First-principles data

Task: estimate the DFT-PBE result for WSiC2 in P6_3mc, #186.
Answer: density of states within about 0.2 eV of the Fermi level 0.367 states/eV per atom

Task: estimate the DFT (r2SCAN) result for ordered W0.5Mo0.5N in P-3m1, #164 (on the lattice of TaMoN2).
Answer: density of states within about 0.2 eV of the Fermi level 0.447 states/eV per atom